Calculated properties

pristine RuAl (110) facet, O atom (bonded to W, and to Al and Ru of the surface) of intact adsorbed WOCl4, coverage 1.00 per nm² by PBEsol ΔSCF on r²SCAN+rVV10 geometries (remark: not checked against measurements; at best metastable, as a reacted form is lower) -> O 1s CLS vs. W-bonded O in gas-phase WOCl4 (WF of the adsorbate-free surface added) -3.06 eV
amorphous indium zinc oxide with an atomic In:Zn ratio of 1:1, O atom (neighbours In at 1.97 Å (which has 5 O), In at 2.08 Å (6 O), In at 2.12 Å (6 O); 3.8 Å from the defect) at an O vacancy (charge +2; the missing O was bonded to 3 In and 1 Zn; nearest metals In at 2.1 Å, Zn at 2.5 Å, In at 2.6 Å, In at 2.6 Å and In at 3.5 Å) by HSE06 ΔSCF on r²SCAN geometries (remark: not checked against measurements; a learned potential made the glass; includes a lasting rearrangement of the glass; without the cell's charged background, about 0.2 eV higher per unit of positive charge) -> O 1s core-level binding energy shift relative to the O average in the defect-free film -0.26 eV
HfO2 on InGaZn4O7 (both amorphous), O atom (bonded to 3 Hf at 2.04 to 2.21 Å; 1.8 Å into the amorphous HfO2 from the interface) in a stack by PBEsol ΔSCF on HSE06 geometries (remark: atoms' shifts narrowly missed their lab check; one small model of the interface; includes this model's interface dipole) -> O 1s chemical shift from the average binding energy in the bulk-like region of the amorphous InGaZn4O7 -0.43 eV, initial-state (IS) term of the O 1s core-level shift (CLS) with the mean line inside the amorphous InGaZn4O7 taken as zero -0.73 eV, final-state term of ΔE_B(O 1s) relative to the mean line inside the a-InGaZn4O7 0.30 eV
amorphous In2O3, O atom (of those within 4 Å) whose 1s level changes most at interstitial H (charge -1) by HSE06 ΔSCF on r²SCAN geometries (remark: not checked against measurements; a learned potential made the glass; without the cell's charged background, about 0.2 eV higher per unit of positive charge; some sites include a lasting rearrangement of the glass; most sites probably have a lower form) -> avg. ΔBE(O 1s) (16 sites, vs. mean O BE of the defect-free film) -0.34 eV, lowest of 16 site-resolved oxygen 1s binding-energy shifts, with the oxygen mean in the defect-free film taken as zero -0.88 eV, shift in O 1s core-electron binding energy (ΔCEBE) from the O average of the film without defects, maximum of 16 sites 0.09 eV, avg. ΔBE(O 1s) (6 sites bonded to 3 In, vs. mean O BE of the defect-free film) -0.53 eV, avg. ΔBE(O 1s) (10 sites bonded to 4 In, vs. mean O BE of the defect-free film) -0.23 eV
C-type yttrium sesquioxide, (H_{i}–V_{Y}) defect complex, charge -2, on the Y site with 6 O at 2.25 to 2.33 Å, atom: O with 1 H at 0.98 Å and 3 Y at 2.33 to 2.42 Å, 1.0 Å from the defect by HSE06 ΔSCF on r²SCAN geometries (remark: such values missed their lab check) -> O 1s core-level shift (CLS) referenced to the ideal bulk crystal 1.55 eV
amorphous InGaZnO4 (cooled at 270 K/ps), O atom (neighbours Ga at 1.78 Å (which has 4 O), Ga at 1.79 Å (4 O); 3.39 Å from the defect) at interstitial H (charge -1; as H on metal; nearest metals Zn at 1.6 Å, Zn at 1.8 Å, In at 2.7 Å, Zn at 3.2 Å and Zn at 3.6 Å) by r²SCAN ΔSCF (remark: not checked against measurements; a learned potential made the glass; the structure isn't a minimum in HSE06; usually not the lowest form at this charge; without the cell's charged background, about 0.2 eV higher per unit of positive charge) -> O 1s core-level binding energy shift relative to the O average in the defect-free film -0.49 eV
amorphous 2:1:1 indium-gallium-zinc oxide, O atom (neighbours Zn at 1.93 Å (which has 4 O), In at 2.09 Å (6 O), In at 2.13 Å (5 O); 2.47 Å from the defect) at interstitial H (charge -1; as H on metal; nearest metals In at 1.8 Å, In at 2.3 Å, Zn at 2.4 Å, Zn at 3.0 Å and Zn at 3.1 Å) by LAK ΔSCF on r²SCAN geometries (remark: not checked against measurements; a learned potential made the glass; usually not the lowest form at this charge; without the cell's charged background, about 0.2 eV higher per unit of positive charge) -> O 1s core-level binding energy shift relative to the O average in the defect-free film -0.71 eV
amorphous Al2O3 on amorphous InGa3Zn2O8, O atom (bonded to 1 Ga at 1.90 Å, 2 Zn at 1.97 Å and 1 In at 2.20 Å; 5.8 Å into the amorphous InGa3Zn2O8 from the interface) in a stack by PBEsol ΔSCF on HSE06 geometries (remark: atoms' shifts narrowly missed their lab check; one small model of the interface) -> O 1s chemical shift from the average binding energy in the bulk-like region of the amorphous InGa3Zn2O8 -0.10 eV, initial-state (IS) term of the O 1s core-level shift (CLS) with the mean line inside the amorphous InGa3Zn2O8 taken as zero -0.01 eV, final-state term of ΔE_B(O 1s) relative to the mean line inside the a-InGa3Zn2O8 -0.09 eV
alpha-aluminum(III) oxide (R-3c), (H_{i}–Mg_{Al}) defect complex, charge 0, atom: O with 1 H at 1.00 Å, 3 Al at 1.90 to 2.16 Å and 1 Mg at 2.22 Å, 1.0 Å from the defect by HSE06 ΔSCF on r²SCAN geometries (remark: such values missed their lab check) -> O 1s core-level shift (CLS) referenced to the ideal bulk crystal 2.01 eV
wurtzite gallium mononitride (P63mc), O_{i} center, charge 0, atom: O with 1 N at 1.46 Å and 2 Ga at 1.81 to 1.95 Å, part of the defect by PBEsol ΔSCF on r²SCAN geometries (remark: such values missed their lab check) -> O 1s XPS chemical shift vs. O on the N site (q = +1) -0.62 eV
Al2O3 on InGaZn4O7 (both amorphous), O atom (bonded to 2 Al at 1.73 to 1.78 Å and 1 Zn at 1.91 Å; 2.9 Å from the defect's centre; 0.8 Å into the amorphous Al2O3 from the interface) at an O vacancy with added 2 H (charge +2; 0.1 Å into the amorphous Al2O3 from the interface) in a stack by r²SCAN ΔSCF on HSE06 geometries (remark: atoms' shifts narrowly missed their lab check; one small model of the interface; includes a wider rearrangement of the stack; atoms move off their sites; includes this model's interface dipole) -> E_B − ⟨E_B⟩ for O 1s (average taken inside the amorphous InGaZn4O7 without the defect) 0.90 eV
monoclinic HfO2(-111) hydroxylated to 2.3 bridged and 2.3 terminal OH groups/nm², O atom (bonded to C, and to Hf of the surface) of intact adsorbed HCOOH, coverage 0.76 per nm² by PBEsol ΔSCF on r²SCAN+rVV10 geometries (remark: not checked against measurements; at best metastable, as a reacted form is lower) -> O 1s CLS vs. C-bonded O in gas-phase HCOOH -1.15 eV